Computed values

At the r2SCAN on r2SCAN+rVV10 geometries level, a surface Mo atom (bonded to H and 10 Mo, and to S of the adsorbate; 0.1 Å above the adsorbate-free surface's top heavy atom) beside reacted MeSH (split into CH3S (on Mo) and H (on Mo)) on bare (110)-oriented molybdenum surface (coverage = 0.89/nm2) (remark: other products may be lower) shows a Bader effective charge of molybdenum in the ground state of 0.34 e and a final-state partial charge on Mo from Bader analysis, including the charge of the core hole of -0.12 e.